Computed values

r2SCAN+rVV10 with HSE06 band edges gives hexagonal Hf(0001) on a cubic Si(100) substrate (remark: this method failed a lab check: a barrier's change between two metals on one substrate) a φ$_{Bn}$ of 0.54 eV and a φ$_{Bp}$ of 0.57 eV. In experiments on Hf on Si, the Schottky barrier for electrons is 0.58 eV (300 K, n-type) and the Schottky barrier for holes is 0.9 eV (p-type).

r²SCAN gives Hf3Si2 on CdS(000-1) an interfacial energy γ of -0.26 J m⁻².

r2SCAN+rVV10 predicts that the hexagonal Ti(10$\bar{1}$0)/emplectite BiCuS$_2$(001) interface (remark: this method failed a lab check: work of separation) has a work of interfacial separation of 3.74 J m⁻².

r2SCAN with HSE06 band edges gives the ScZn/4H-SiC(000$\bar{1}$) metal-semiconductor junction (remark: this method failed its lab check) a φ$_{Bn}$ of 1.24 eV and a φ$_{Bp}$ of 1.90 eV.

r2SCAN+rVV10 gives the orthorhombic Sr$_2$Si(001)/trigonal GeO$_2$(10$\bar{1}$0) interface a work of interfacial separation of 2.88 J m⁻², a smallest cross-interface atomic separation of 1.73 angstrom and an interfacial dipole shift of -2.86 eV.

r2SCAN+rVV10 with HSE06 band edges gives L12 CuAu$_3$(110) on a h-YInO$_3$(11$\bar{2}$0) substrate (remark: this method failed a lab check: a barrier's change between two metals on one substrate) a φ$_{Bn}$ of 0.56 eV and a φ$_{Bp}$ of 3.01 eV.

r2SCAN+rVV10 with HSE06 band edges predicts that I4/mcm Ta2Si(101) on P4/nmm LiOH(001) (remark: this method failed a lab check: a barrier's change between two metals on one substrate) has a φ$_{Bn}$ of 0.69 eV and a φ$_{Bp}$ of 5.50 eV.

r2SCAN with HSE06 band edges gives the crystalline W$_3$AlN$_4$/a-ZrO$_2$ interface, with 2 O/nm² at the interface (remark: a learned potential made the glass; doubtful) a φ$_{Bp}$ of 4.20 eV.

r2SCAN with HSE06 band edges gives the PtIn$_2$/GaSb(001) metal-semiconductor junction (remark: this method failed its lab check) a φ$_{Bn}$ of 0.31 eV and a φ$_{Bp}$ of 0.23 eV.

r2SCAN with HSE06 band edges gives the Re/H-terminated diamond(001) metal-semiconductor junction (remark: this method failed its lab check) a φ$_{Bn}$ of 4.65 eV and a φ$_{Bp}$ of 0.65 eV.

r2SCAN+rVV10 with HSE06 band edges predicts that Pnma SrNbO3(100) on Cmce P(010) (remark: this method failed a lab check: a barrier's change between two metals on one substrate) has a φ$_{Bn}$ of 0.11 eV and a φ$_{Bp}$ of 0.29 eV.

r2SCAN+rVV10 predicts that Fm-3m LaMg3(111) on P63/mmc MoSe2(0001) (remark: this method failed a lab check: work of separation) has a work of interfacial separation of 1.11 J m⁻².

r2SCAN+rVV10 gives monolayer PtSTe stacked on monolayer W$_{0.25}$Mo$_{0.75}$Se$_2$ a binding energy between the layers of 16.02 meV/Å², an interlayer separation of 3.689 angstrom and a dipole-induced potential step at the interface of -0.095 eV.

HSE06 with spin–orbit coupling predicts that the junction between CdTe$_{0.875}$Se$_{0.125}$ and Cd$_{0.875}$Hg$_{0.125}$Te, pseudomorphic on CdTe(001) has a conduction band discontinuity ΔE$_c$ (positive if higher in Cd0.875Hg0.125Te) of -0.033 eV, a valence band discontinuity ΔE$_v$ (positive if higher in CdTe0.875Se0.125) of -0.096 eV, a calculated band gap E$_g$ of CdTe0.875Se0.125 of 1.141 eV and a calculated band gap E$_g$ of Cd0.875Hg0.125Te of 1.013 eV.

r²SCAN gives IrO2 on ZnO(0001) an interfacial energy γ of 1.50 J m⁻².

r2SCAN+rVV10 predicts that the orthorhombic Nb$_3$B$_4$(001)/orthorhombic CaSc$_2$O$_4$(001) interface (remark: this method failed a lab check: work of separation) has a work of interfacial separation of 2.48 J m⁻².